DFT results

surface dissociation step O2(ad) → 2 O(ad) on rhodium(211) with a pre-existing chlorine coverage of 5.6 atoms per nm², lateral cell area: 1.07 nm² / harmonic transition-state theory on rev-vdW-DF2 (remark: this method missed its lab check on clean surfaces' barriers; an adsorbed state may be short-lived; the saddle is mainly another motion than the bond's breaking) / log10 k_fwd (s⁻¹) at 200 °C: 11.5 / log10 k_fwd (s⁻¹) at 300 °C: 11.8 / log10 k_fwd (s⁻¹) at 400 °C: 11.9